DFT results

InGa2Al2As5 (space group R3m) by PBEsol+D3(BJ) (remark: doubtful: it includes the strain energy of another functional's geometry) -> enthalpy of formation -0.28 eV/atom
ordered Si0.125Ge0.875 (space group Amm2), neutral missing germanium atom (VGe) (site 4 of 5), 32-atom cell, Si-rich growth conditions by MACE-MPA-0 (machine-learned potential) -> E_f 1.89 eV
RbKBa6 (space group P-6m2) by r2SCAN+SOC -> mean density of states in a window of roughly ±0.4 eV centred on EF 1.534 states/eV per atom
FeCu4Al5 (space group C2/m), (010)-oriented surface, 6.0-Å-thick slab by PBEsol -> vacuum work function 4.68 eV
PbCdTe2 (space group R-3m), neutral lead-on-tellurium antisite defect (PbTe), 28-atom supercell by PBEsol -> mean density of states in a window of roughly ±0.4 eV centred on EF 0.259 states/eV per atom
KCu3S2 (space group C2/m), (100)-oriented surface, 13.2-Å-thick slab by PBEsol -> surface energy γ 0.50 J m-2
MgSe, (11-20) film, about 8 Å thick by r2SCAN+rVV10 -> calculated direct band gap 3.474 eV
SnBi2Se2Te2 (space group R3m), sheet, 1 layer by rev-vdW-DF2 (remark: doubtful) -> electron affinity χ 4.44 eV
ordered Hf0.25Zr0.75N (space group Pm-3m) by rev-vdW-DF2 (remark: doubtful: it includes the strain energy of another functional's geometry) -> mixing energy relative to HfN and ZrN in the Fm-3m structure 1.832 meV atom⁻¹
SrAl2Si2 (space group P-3m1), (11-20)-oriented surface, 10.4-Å-thick slab by PBEsol -> valence band maximum below the vacuum level 3.60 eV
MgCd5S3Te3 (space group Pm), neutral S vacancy (next to 2 Cd and 2 Mg), 24-atom cell, from the pure elements by r2SCAN (remark: doubtful: it includes the strain energy of another functional's geometry) -> E_f 3.48 eV
Fe2PtNi (space group Pmmm) by PBEsol -> net magnetization 1.60 μB per atom
LaIrNiAs2 (space group P4/nmm), (100)-oriented surface, 6.5-Å-thick slab by PBE -> vacuum work function 3.94 eV
LiInTa2N4 (space group I-4m2) by PBEsol -> mean density of states in a window of roughly ±0.4 eV centred on EF 0.270 states/eV per atom
zircon-type BNbO4, (110)-oriented surface, 8.9-Å-thick slab by PW91 -> valence band maximum below the vacuum level 7.80 eV
GeSi4C (space group P3m1) by PBEsol -> lattice parameter along the a axis 3.605 Å, unit-cell parameter c 9.034 Å
SnGe4C (space group Cm) by PBE+D3(BJ) (remark: doubtful: it includes the strain energy of another functional's geometry) -> enthalpy of formation 0.43 eV/atom
CuAu-type MgIn by PBE+D3(BJ) -> mean density of states in a window of roughly ±0.2 eV centred on EF 0.406 states/eV per atom, ⟨vF⟩ 13.00 10⁵ m/s
HgZnTe2 (space group R3m), (11-20) surface, 8.8 Å film by PBE -> electron affinity χ 3.72 eV
rock salt YBi (space group Fm-3m) by PBE -> mean density of states in a window of roughly ±0.4 eV centred on EF 0.163 states/eV per atom
GeCSi6 (space group Cm) by revTPSS -> mean density of states in a window of roughly ±0.4 eV centred on EF 0.057 states/eV per atom
In2PSb (space group P3m1), (11-20) surface, 4.4 Å film by PBEsol -> electron affinity χ 3.68 eV
Ta2W2CN3 (space group Fmm2) by PBEsol -> volume 10.4 Å³/atom
TiSiC2 (space group R3m) by PBEsol (remark: doubtful: it includes the strain energy of another functional's geometry) -> enthalpy of formation -0.08 eV/atom